formula	symmetry	case	functional	remark	result
Nb<sub>2</sub>RuAl<sub>3</sub>	-	(10-10)-oriented film, about 13 Å thick (on the ordered crystal's own axes), with Si for the outermost Al	GGA-PBEsol	-	calculated band gap 0.00 eV
In6Se7S	R-3m	middle pair	r2SCAN+rVV10	doubtful: it includes the strain energy of another functional's geometry	interaction energy of the pair (negative for attraction) -0.011 eV